Simulation summary

LaP3O9 [C2221], N substituting for O (site 4 of 5), 1 in 18 / r²SCAN+D4 / calculated maximum gap around the Fermi energy 3.586 eV / calculated E_gap (HOMO-LUMO) 1.614 eV
HfSnO4 [Cmmm], under -0.75% of biaxial strain in the (001) plane ({001} on the underlying tetragonal axes) / HSE06@PBE / calculated maximum gap around the Fermi energy 4.247 eV / calculated E_gap (HOMO-LUMO) 4.247 eV
GaAl₄P₅ [I4̄, #82] / DFT-PBE / calculated maximum gap around the Fermi energy 1.645 eV / calculated E_gap (HOMO-LUMO) 1.645 eV
rhombohedral LaAlO₃ [R3̄c, #167], neutral lanthanum on the aluminum site, 40-atom host supercell / r²SCANh / calculated maximum gap around the Fermi energy 5.809 eV / calculated E_gap (HOMO-LUMO) 5.809 eV; vs experiment: undoped LaAlO3 (perovskite, R-3c): band gap 5.6 eV
TlBiS₂ [R3̄m, #166], neutral sulfur self-interstitial, biaxial ε_∥ = +1.5% on (0001), 28 atoms/cell / DFT-r2SCAN / calculated maximum gap around the Fermi energy 0.673 eV / calculated E_gap (HOMO-LUMO) 0.673 eV; vs experiment: undoped TlBiS2 (R-3m): band gap 0.4 eV
Cd₄SSe₃ [Cm, #8], tellurium atom occupying a selenium lattice site (site 1 of 3), site fraction 1/12 / HSE03 / calculated maximum gap around the Fermi energy 1.367 eV / calculated E_gap (HOMO-LUMO) 1.367 eV
WS₂, bromine atom occupying a sulfur lattice site in a sheet, site fraction 1/24 / DFT-PBE / calculated maximum gap around the Fermi energy 1.623 eV / calculated E_gap (HOMO-LUMO) 0.000 eV
Te₂GeO₆ [P2₁/c, #14] / HSE06@PBE / calculated maximum gap around the Fermi energy 5.176 eV / calculated E_gap (HOMO-LUMO) 5.176 eV